Crystal; Space group; Functional; Remark; Result
tetragonal Ag₄Cd₈Pb; I4/mmm; DFT-r2SCAN; -; "modulus of rigidity 22 GPa; modulus of elasticity 59 GPa"
orthorhombic TlSnPS₄; Pna2₁; HSEsol; -; calculated Eg 2.2 eV
triclinic Ge₄SeS₃; P1̄; r2SCAN+D4; -; "modulus of rigidity 21 GPa; modulus of elasticity 51 GPa"
orthorhombic MgAlSi; Pnma; RPBE; +1.83 eV and +1.73 eV on other faces; DFT-RPBE ΔΔE_ads(H − O) 1.94 eV